Simulation summary

Crystal  Symmetry  System  Theory  Remark  Result
Ir7Al  Fm-3m, no. 225  zinc on the aluminum site, 1 in 4  r2SCAN meta-GGA  doubtful  density of states within about 0.4 eV of the Fermi level 0.734 states/eV per atom
MnFe4Pt4Ni  P4mm, no. 99  -  r2SCAN meta-GGA  not the ground state  formation energy -0.3 eV/atom
SnSiO4  Cmmm, no. 65  -  B3LYP  -  computed widest gap near the Fermi level 4.216 eV; computed gap between filled and empty levels 4.216 eV
Hf3VS8  P2/m, no. 10  -  HSE12  -  largest spin moment on one atom 1.104 μB
PbClBr  Pnma  (110) surface, 7.8 Å film  rev-vdW-DF2  -  electron affinity 3.6 eV
CrRu2Zn  P4/mmm  (110) surface, 6.1 Å film  r2SCAN meta-GGA  -  work function 4.8 eV
Rh7Al3(110) surface  C2/m, no. 12  7.8 Å film  PET-MAD-S 1.6 (machine-learned potential)  -  surface energy 2.3 J/m2
FeCu8(001) surface  I4/mmm, no. 139  7.1 Å film  vdW-DF2  not the ground state; doubtful: it includes the strain energy of another functional's geometry  surface energy 1.0 J/m2
Ti2AlC(11-20) surface  R3m, no. 160  9.1 Å film  r2SCAN+D3(BJ)-ATM  -  surface energy 2.7 J/m2
KICl2 (potassium dichloroiodate)  P63/mmc, no. 194  (11-20) slab, 7.5 Å film  DFT (PBEsol)  -  electron affinity 3.7 eV
MnSe (manganese selenide)  R-3m, no. 166  neutral selenium antisite on the manganese site (7-fold site), 24-atom cell  DFT (PBEsol)  not the ground state; doubtful: the average over energy may be far from the value at the Fermi level itself, and can even change the other way  density of states within about 0.4 eV of the Fermi level 0.723 states/eV per atom
YZn2Ga2  P4/nmm, no. 129  neutral gallium antisite on the zinc site (4-fold site), 30-atom cell, from the pure elements  DFT (PBEsol)  -  formation energy 0.0 eV